Simulation summary

rubidium magnesium chromium fluoride Rb2MgCrF6 (space group I4/mmm, #139) by r2SCAN+U → net magnetic moment μ 0.4 Bohr magnetons per atom
thallium bismuth protactinium sulfide Tl3Bi3PaS8 (space group R-3m, #166) by r2SCAN+rVV10 → net magnetic moment μ 0.0 Bohr magnetons per atom
Rb2MnCrS4 (space group Fddd) by r2SCAN+rVV10 → net magnetic moment μ 0.0 Bohr magnetons per atom
sodium lanthanum neptunium sulfide Na3La2NpS6 (space group C2/m, #12) by r2SCAN+rVV10 → net magnetic moment μ 0.0 Bohr magnetons per atom